{"compound": "ZnWN2", "space_group": "P6_3/mmc", "method": "GAM", "remark": "doubtful: the gap is so narrow that the bands may be crossed or inverted", "calculated Eg (direct) [eV]": 1.443}